Computed values

Crystal	Symmetry	Theory	Calculated energy band gap [eV]	lab value
TiO2	P42/nmc	PBE	2.53	TiO2 (phase not stated): band gap = 3.0 eV (298 K)